monoclinic PdV2O6 (space group C2/c) | r2SCAN+U | net spin moment: 0.00 μB per atom
orthorhombic ScNiRu (space group Imma) | r2SCAN | net spin moment: 0.00 μB per atom
monoclinic MgCd7In16Br32 (space group C2/m) | HSEsol | net spin moment: 0.00 μB per atom
In3GaSb4 (space group P-43m) | HSE06+D3 | net spin moment: 0.00 μB per atom